Calculated properties

Q: What does ωB97X-D3(BJ) give for gaseous SiMe(OMe) (name: methoxo(methyl)silicon)?
A: The zero-point energy is 2.140 eV.

Task: estimate the r2SCAN + Boltzmann transport with a constant mean free path result for fcc La (Fm-3m, #225) (crystal structure from r2SCAN) (remark: this method missed its lab check; the structure isn't fully relaxed; the lattice has imaginary phonons at 295 K in one or more functionals).
Answer: ordinary weak-field Hall coefficient at 295 K (negative if electron-like) -0.119 ×10⁻¹⁰ m³/C

Task: estimate the RPBE//r2SCAN+rVV10 result for the reaction Mg* + 2 Cl* + 2 CH3OH(g) → Mg vacancy + Mg(OCH3)2(g) + 2 HCl(g) at a top Mg atom (originally bonded to 5 Cl) on MgCl2(10-14) (surface unit cell of 1.56 nm²) (remark: r2SCAN+rVV10 missed its lab check on which materials etch).
Answer: overall reaction energy per atom removed 3.77 eV

Task: estimate the r2SCAN+rVV10 result for the reaction Mo(C6H6)2 → Mo(C6H6)* + C6H6 on amorphous Ta2O5 with 4.7 OH per nm² (1.27 nm² cell) (remark: this method missed its lab check on barriers; a lower path may exist; a structure isn't fully relaxed; one patch of a glass that a learned potential made; the products lie above the transition state; the slab has a lower form).
Answer: activation barrier (from the adsorbed state) 1.83 eV and transition-state energy (relative to the separated reactants) 0.63 eV

Q: What does LAK on r2SCAN geometries give for a Ga atom (bonded to 4 O; 3.76 Å from the defect) at an O vacancy (charge +2; the missing O was bonded to 1 Ga and 2 Zn; nearest metals Zn at 2.1 Å, Ga at 2.5 Å, Zn at 2.5 Å, Ga at 2.6 Å and Ga at 3.7 Å) in amorphous Ga-Zn oxide (Ga:Zn = 1:2) (remark: such values missed their lab check; a learned potential made the glass)?
A: The quadrupole coupling C_Q of ⁷¹Ga is 8.6 MHz.

Task: estimate the r2SCAN meta-GGA result for a Zn atom (bonded to 4 O; 2.45 Å from the defect) at interstitial H (charge +1; as a hydroxyl; nearest metals Zn at 2.4 Å, Zn at 2.5 Å, Zn at 2.5 Å, Zn at 2.6 Å and Ga at 2.8 Å) in amorphous indium gallium zinc oxide with an atomic ratio of In:Ga:Zn = 1:3:6 (remark: such values missed their lab check; a learned potential made the glass).
Answer: quadrupole coupling C_Q of ⁶⁷Zn 20.3 MHz and field-gradient asymmetry η 0.57

Task: estimate the optB88-vdW//rev-vdW-DF2 result for the surface reaction CH2CNH* → CH2CN* + H* on the Ni-terminated δ-Ni2Si(100) surface (axes b < a < c) (remark: the same calculation in rev-vdW-DF2 missed its lab check).
Answer: activation barrier from the adsorbed reactant 1.14 eV and energy of the transition state relative to the gas-phase reactant -0.81 eV

Task: estimate the r2SCAN+rVV10 result for one Cr atom on defect-free freestanding single-layer GaS (remark: not checked against measurements).
Answer: barrier to pass through the sheet from where it lands 1.12 eV and barrier to pass through the sheet from its deepest site 1.20 eV

Task: estimate the r2SCAN meta-GGA result for cubic Mo (Im-3m, #229) (under [210] uniaxial tensile stress).
Answer: volume change (at 1% tensile strain) 0.4 %, volume change (at 2.5% tensile strain) 1.1 %, volume change (at 5% tensile strain) 2.2 %, volume change (at 7.5% tensile strain) 3.4 %, volume change (at 10% tensile strain) 4.4 % and volume change (at 12.5% tensile strain) 5.2 %

Q: What does optB88-vdW//r2SCAN+rVV10 give for the reaction Ru(EtCp)2 → C14H17Ru* + H* (by C-H scission, on the surface's metal atoms; Ru(EtCp)2 = bis(ethylcyclopentadienyl)ruthenium) at a full inhibitor layer of butylamine (bound by BuNH2 → C4H10N* + ½ H2; 5.6 per nm²) on bare TiN(100) (1.78 nm² cell) (remark: not checked against measurements; a higher saddle may lie on the way; from a constrained structure, not a true saddle; its electronic state is in doubt; other bonds change too)?
A: The activation barrier (from the adsorbed state) is 2.99 eV.

Q: What does RPBE//rev-vdW-DF2 give for the (021) surface of ScSi (Cmcm) (outer planes as cut: Sc/Sc/Si/Si at depths of 0.0/0.2/1.3/1.8 Å, axes: 4.0 × 9.9 × 3.7 Å) (remark: not checked against measurements)?
A: The work function is 3.07 eV.

Q: What does r2SCAN+rVV10 give for the reaction AlCl3(g) → AlCl2* + Cl* (dissociative adsorption; AlCl2 goes to the Si atom and Cl to the C atom) at an atom of a step's edge and a top atom bonded to it (bare Si and bare C) on stepped 4H-SiC(000-1) surface with bilayer steps, H-terminated except at the reaction site (surface cell area 2.62 nm²)?
A: The length of the new Al-Si bond in the product is 2.45 Å and the length of the new Cl-C bond in the product is 1.85 Å.

Task: estimate the r2SCAN+rVV10 result for the InSe/Al2Te3 heterobilayer with polar α-In2Se3-type Al2Te3 (commensurate 1×1/1×1 heterobilayer, strain applied to the polar layer, whose dipole points at InSe on its 4-fold coordinated face) (remark: not checked against measurements; rough, as the gap is nearly or fully closed).
Answer: valence band maximum relative to the vacuum above (at 0.26 of the way from Γ to M) -4.303 eV, share of the valence band maximum on layer 1 from the bottom 100 %, share of the valence band maximum on layer 2 from the bottom 0.00 %, conduction band minimum relative to the vacuum above (at Γ) -4.157 eV, share of the conduction band minimum on layer 1 from the bottom 7 % and share of the conduction band minimum on layer 2 from the bottom 93 %

Q: What does r2SCAN+rVV10 give for dicobalt hexacarbonyl tert-butylacetylene adsorbed on bare NiSi(010), in the setting Pnma, whose b is the shortest axis (intact molecule, surface coverage 0.44 nm^-2) (remark: partly dissociated, with a bond stretched by over 18%; the thin slab distorts; the surface is metastable, as it has a lower form; a bond of the surface opens)?
A: The deformation energy of the surface is 0.87 eV, the deformation energy of the adsorbate is 5.35 eV, the interaction energy of the deformed adsorbate and surface is -9.32 eV and the nonlocal dispersion term of the adsorption energy is -1.17 eV.

Task: estimate the HSE06 ΔSCF on r2SCAN+rVV10 geometries result for a surface N atom (bonded to H and Si, and to Hf of the adsorbate; level with the adsorbate-free surface's top heavy atom) beside the adsorbed product of the step N-H* + Hf(NEtMe)4 → N-Hf(NEtMe)3* + HNEtMe on Si(100)-(2×1), with one NH2 and one H on each dimer, and every NH2 on the same side of the row (coverage 0.85 per nm²) (remark: its lab check passed, but had no case like this; the product may have lower forms).
Answer: core-level N 1s binding energy (from the vacuum level of the adsorbate-free surface, calibrated to one measured line) 400.88 eV

Task: estimate the ωB97M-V//ωB97X-D3(BJ) result for gaseous AlF2(C2H4) (name: (ethylene)difluoroaluminium) (remark: not checked against measurements).
Answer: adiabatic ionization energy 7.35 eV

Task: estimate the ωB97M-V//ωB97X-D3(BJ) result for gaseous BH3(CO) (name: carbonyltrihydridoboron).
Answer: change in the cation's energy on relaxing from the neutral's geometry (the cation is rearranged) -1.68 eV

Task: estimate the DFT-LDA result for w-GaN:B with B at 4.17% of cation sites (single-domain (0001) epitaxial film, +1% biaxial strain, alloy modeled by one Ga46B2N48 SQS) (remark: the same calculation in r2SCAN+rVV10 missed its lab check).
Answer: piezoelectric constant d33,f of a clamped film (along its normal) 2.24 pm/V

Q: What does r2SCAN with semicore states give for an In atom (bonded to 5 O at 2.08 to 2.29 Å) in amorphous indium gallium zinc oxide with an atomic ratio of In:Ga:Zn = 2:1:1 (undefected host, quenched structure no. 5) (remark: such values missed their lab check, which had only other elements; a learned potential made the glass)?
A: The quadrupole coupling C_Q of ¹¹⁵In is 122 MHz.

Task: estimate the r2SCAN meta-GGA result for Hf-doped wurtzite ZnO with Hf on 2.08% of cation sites and charge-compensating vacancies on 2.08% of cation sites (zero pressure, one Zn46HfO48 SQS) (remark: not checked against measurements).
Answer: lattice constant a 3.249 Å and lattice constant c 5.198 Å

Task: estimate the RPBE-D3//r2SCAN+rVV10 result for AlMe2Cl adsorbed on dried amorphous SiO2, with strained, exposed Si and 1.4 free OH per nm² (intact molecule, surface coverage 0.69 nm^-2) (remark: the same calculation in r2SCAN+rVV10 missed its lab check; one small patch, and a learned potential made the glass; counts from the monomer, though the vapour can be largely dimers; the surface is metastable, as it has a lower form; at best metastable, as a reacted form is lower in r2SCAN+rVV10).
Answer: adsorption energy (negative if bound) -1.48 eV

Q: What does r2SCAN-D4//ωB97X-D3(BJ) give for the gas-phase dissociation PbMe2 → PbMe + CH3 (remark: not checked against measurements)?
A: The bond dissociation energy at 0 K is 1.69 eV.

Q: What does DD-PBE0 on HSE06 geometries give for a substitutional yttrium impurity at the indium site (Y_In) in bixbyite In2O3 (charge +1, spin 1/2, on the In site with 6 O at a mean 2.19 Å, about C2 symmetry, nucleus: In with 5 O at 2.10 to 2.20 Å, 2.53 Å from the atom with the most spin, mean of 2 alike)?
A: The quadrupole coupling eQVzz/h of ¹¹⁵In is -124 MHz and the net spin on the atom (in its Voronoi cell) is -0.003 electrons.

Task: estimate the r2SCAN meta-GGA result for a substitutional tungsten impurity at the silicon site (W_Si) in zincblende Ge0.5Si0.5 (F-43m, #216) (ordered supercell, q = 0, 2 unpaired spins).
Answer: displacement of W from the lattice site 0.00 Å